Crystal & System & Functional & Remark & Result \\
\hline
amorphous HfO$_{2}$ with 6.7 OH/nm² & reaction O-[C4H12NSi]* + Hf(NEtMe)4 → O-Hf(NEtMe)3* + [C4H12NSi]NEtMe (Hf(NEtMe)4 = tetrakis(ethylmethylamido)hafnium) at a full inhibitor layer of bis(dimethylamino)dimethylsilane (bound by SiMe2(NMe2)2 + H* → SiC4H12N* + C2H7N; 1.7 per nm²), 10 Pa gas pressure, 1.19 nm² cell & transition-state theory on ωB97M-V//r²SCAN+rVV10 & not checked against measurements; a higher saddle may lie on the way; from a constrained structure, not a true saddle; one patch of a glass that a learned potential made; other bonds change too; the true top may be higher; with estimated vibrations & common logarithm of the forward reaction rate coefficient (per second, from the adsorbed state) at 250 °C -7.1 \\
TiN(111) with a complete layer of O on the next layer's N sites and H on every third O, carrying the product of O-H* + MoO$_{2}$Br$_{2}$ → O-MoO$_{2}$Br* + HBr & reaction MoO2Br* + H2 → MoHO2* + HBr, simulation cell cross-section 0.93 nm² & r²SCAN+rVV10 & a structure isn't fully relaxed & d_Mo-H (new bond, product state) 1.71 Å \\
bare W(110) & reaction Al(iBu)3 → Al(iBu)2* + iBu* (Al(iBu)3 = triisobutylaluminium) at a full inhibitor layer of aniline (bound by aniline → C6H6N* + ½ H2; 2.7 per nm²), less one molecule per cell,, 1.48 nm² cell & r²SCAN+rVV10 & not checked against measurements & adsorbed-product state energy with respect to the isolated reactants -1.91 eV \\
hydroxylated α-cristobalite SiO$_{2}$(101) (4.9 single silanols/nm²) & reaction Mo(PhEt)2 → Mo(PhEt)* + PhEt (Mo(PhEt)2 = bis(ethylbenzene)molybdenum), 10 Pa gas pressure, 1.63 nm² cell & transition-state theory on r²SCAN+rVV10 & this method missed its lab check on sticking probabilities; a lower path may exist; the adsorbed product is no minimum; the products lie above the transition state & log₁₀ of the net reaction rate per surface site (s⁻¹) at 150 °C, side reactions ignored -23.9; log₁₀ of the net reaction rate per surface site (s⁻¹) at 250 °C, side reactions ignored -18.6; log₁₀ of the net reaction rate per surface site (s⁻¹) at 350 °C, side reactions ignored -15.0; log₁₀ of the net reaction rate per surface site (s⁻¹) at 450 °C, side reactions ignored -12.6 \\
(3 OH + 1 H$_{2}$O) per 4 top Ga atoms on GaN(0001) & reaction O-H* + Ru(EtCp)2 → O-Ru(EtCp)* + EtCpH (Ru(EtCp)2 = bis(ethylcyclopentadienyl)ruthenium), simulation cell cross-section 1.05 nm² & r²SCAN+rVV10 & the polar slab has an unscreened field; the slab has a lower form & Bader partial charge on the reacting H atom in the transition-state structure 0.08 e; Bader partial charge on the reacting Ru atom in the transition-state structure 0.82 e \\
pristine TiC(100) & tetrakis(ethylmethylamido)hafnium adsorbed, 10 Pa gas pressure, 1.21 nm² cell & transition-state theory on r²SCAN+rVV10 & not checked against measurements; crowded by its periodic images & base-10 logarithm of the equilibrium fractional coverage of the intact adsorbate at 250 °C, without reactions 0.0 \\
amorphous WO3 with 4.1 OH per nm² (a model of tungsten's native oxide), carrying the product of O-H* + Ru(cymene)(chd) → O-Ru(chd)(cymene·H)* & reaction Ru(chd)(cymene·H)* + H2 → RuH(chd)* + cymene·H2 (with further changes of bonds), 10 Pa gas pressure, 1.46 nm² cell & transition-state theory on r²SCAN+rVV10 & not checked against measurements; a lower path may exist; one patch of a glass that a learned potential made; other bonds change too & log₁₀ of the net reaction rate per surface site (s⁻¹) at 150 °C, side reactions ignored -8.8; log₁₀ of the net reaction rate per surface site (s⁻¹) at 250 °C, side reactions ignored -6.3; log₁₀ of the net reaction rate per surface site (s⁻¹) at 350 °C, side reactions ignored -4.6; log₁₀ of the net reaction rate per surface site (s⁻¹) at 450 °C, side reactions ignored -3.4 \\
(2×2) oxygen-covered Ru(0001) surface (¼ ML in threefold hcp sites) & reaction Ru(tmm)(CO)3 → Ru(tmm)(CO)2* + CO* (Ru(tmm)(CO)3 = tricarbonyl(trimethylenemethane)ruthenium) at a full inhibitor layer of (dimethylamino)trimethylsilane (bound by SiMe3(NMe2) → SiC3H9* + C2H6N*; 1.1 per nm²), simulation cell cross-section 1.76 nm² & r²SCAN+rVV10 & not checked against measurements; the inhibitors move aside, over an unknown barrier & adsorbed-product state energy with respect to the isolated reactants -2.25 eV \\